First-principles data

[HSE06] boron in place of silicon close to where SiO₂ meets the polar surfaces of the 4H polytype of SiC, in 4H-SiC at a depth of 1.5 Å from its C-face (0001̄) interface with SiO₂ (no. 2), 4 C in the site's first shell (remark: one site in one model; shallow levels aren't counted): stable charge state at the VBM of 4H-SiC = 1 e, stable charge q for a Fermi energy at the 4H-SiC conduction-band edge = -1 e